Simulation summary

1. ZrSi3C2Ge2 in R3m, rhombohedral, P = 2.5 GPa: GGA-PBEsol (V − V0)/V0 -1.917 %
2. ScNbO4 in P-4m2, tetragonal, P = 6 GPa: GGA-PBEsol (V − V0)/V0 -2.994 %
3. GaAlO3 in R32, rhombohedral, P = 2.5 GPa: GGA-PBE (V − V0)/V0 -1.134 %
4. ZrTiPd2Sn2 in P-4m2, tetragonal, P = 4 GPa: GGA-PBEsol (V − V0)/V0 -2.777 %
5. Ag2CuSn in P3m1, trigonal, P = 2 GPa: r²SCAN (V − V0)/V0 -2.403 %
6. MoSiC2 in P3m1, trigonal, P = 16 GPa: GGA-PBEsol (V − V0)/V0 -6.058 %
7. CaSc2NbO6 in R32, rhombohedral, P = 9 GPa: GGA-PBE (V − V0)/V0 -6.839 %
8. Cs3LuCl3Br3 in R3m, rhombohedral, P = 0.5 GPa: GGA-PBEsol (V − V0)/V0 -3.697 %